Formula & Symmetry & Method & Wavelength (dip in reflectance) [nm] & Reflectance (dip in reflectance) [%] \\
\hline
AsNi2Se2 & P63/mmc, hexagonal & r²SCAN+rVV10 & 740 & 51 \\
ZrPdPtZn intermetallic & F-43m, cubic & r2SCAN meta-GGA & 540 & 34 \\
Fe3Co4 intermetallic & R-3m, rhombohedral & r2SCAN meta-GGA & 520 & 52 \\
scandium zirconium phosphide (ScZr2P3) & Pnma, orthorhombic & r2SCAN meta-GGA & 630 & 32 \\
Rh2IrGa4 intermetallic & Cmmm, orthorhombic & r2SCAN meta-GGA & 660 & 47 \\
Y3SnN & Pm-3m & r2SCAN meta-GGA & 550 & 24 \\
yttrium telluride (YTe2) & Immm, orthorhombic & r²SCAN+rVV10 & 500 & 23 \\
Sc4NiRh3 intermetallic & P4/mmm, tetragonal & r2SCAN meta-GGA & 440 & 30 \\